First-principles data

HfO2 (Pca21), lanthanum atom occupying a hafnium lattice site next to an yttrium atom occupying a hafnium lattice site, charge -1, spin 1/2, about C1 symmetry, nucleus: La with 8 O at 2.29 to 3.08 Å, part of the defect, 2.29 Å from the atom with the most spin
functional: HSE06
remark: this charge is never the stable one; the electron may be partly the host's own
atomic spin population (Voronoi partitioning): 0.035 electrons
PAW-sphere s spin population of the atom: 0.004 electrons
site-projected net spin of p character (PAW sphere): 0.022 electrons
d-projected spin magnetization within the atom's PAW sphere: 0.007 electrons
atomic f spin population ρf (PAW sphere): 0.005 electrons